In1 Mg2 O6 Ta1 (space group No. 146) was studied in DFT (r2SCAN), where its density equals 6.49 g/cm³, its energy above competing phases equals 43 meV/atom and its cohesive energy equals 5.82 eV/atom.